GaAg2Ca (Pnma) | r2SCAN meta-GGA | interband ε2 (0.5 eV) 61 | interband ε2 (0.75 eV) 43 | interband ε2 (1 eV) 48 | interband ε2 (1.25 eV) 38 | interband ε2 (1.5 eV) 28 | interband ε2 (2 eV) 20
CsCl-type ZnRh | r2SCAN meta-GGA | interband ε2 (3 eV) 12 | interband ε2 (5 eV) 4.3